Calculated properties

ωB97M-V//ωB97X-D3(BJ) run on gaseous Ru(C2H5)Cl3 (remark: a ground state's spin is unsure) finished: triplet energy relative to the singlet state = 4.6 kJ mol⁻¹